* tetragonal Mg2CdZnSe4 (space group No. 121), (001) slab, terminated by a half layer of Mg, with 2 Se beneath, from the bulk band edges: HSE06 valence band maximum below the vacuum level 7.74 eV
* cubic Ta (tantalum metal) (space group No. 229), diffusion of the Ru_Ta-v_Ta complex, bcc: r2SCAN ΔEm for 3D migration 2.04 eV, highest saddle-point energy for solute jumps 2.04 eV, Ea for diffusion 4.82 eV, energy of vacancy formation 3.05 eV, solute-vacancy binding energy (positive = attractive) 0.26 eV
* cubic Ge3Sb4O12 (space group No. 220), (110) slab, O-terminated, with a half layer of Sb, O and Ge beneath: r2SCAN occupied surface-state level above the bulk VBM 0.26 eV, empty surface state depth below EC 0.96 eV, isotropic part of the surface stress tensor (positive for tension) 0.6 N/m
* α-aluminum oxide, silicon–magnesium complex (Si_Al–Mg_Al): HSE06 metastable E(0/-) - E_VBM 8.04 eV, metastable E_CBM - E(0/-) 0.07 eV, metastable E(-/2-) - E_VBM 6.68 eV, metastable E_CBM - E(-/2-) 1.43 eV
* orthorhombic Sr5In2P6 (space group No. 55), (010) slab, P-terminated, with Sr, In and P beneath, from the bulk band edges: HSE06 electron affinity χ 2.95 eV
* SrMo6S8 (space group R-3), (11-20) surface, ending in S over S: r2SCAN work function φ 5.22 eV
* P-phase copper(I) tetrathiomolybdate, niobium substituting for molybdenum: r2SCAN+rVV10 with HSE06 band edges number of unpaired electrons (q = 0) 1, number of unpaired electrons (q = -1) 0.00
* La6AsTe3S2 (space group C2/m), (10-1) surface, ending in 3 La over AsTe3S2: r2SCAN+rVV10 shift of the outer La atoms toward the vacuum, relative to the slab midplane -0.22 Å
* Y3Mg2RhIr2In (space group Amm2), (011) surface, ending in In over YMgRh: r2SCAN work function φ 3.83 eV
* chalcopyrite cadmium silicon arsenide, missing silicon atom, under the most favorable growth conditions for the defect: r2SCAN with HSE06 band edges (remark: further charges may be stable) energy of defect formation with the Fermi level at the gap centre 1.83 eV
* monoclinic Nb2NiP (space group No. 11), (100) slab, NiP-terminated, with 2 Nb beneath: r2SCAN surface energy 2.31 J/m^2
* tetragonal BaIrSn3 (space group No. 107), (101) slab, terminated by a half layer of Ba, with Sn and Ir beneath: r2SCAN work function φ 2.83 eV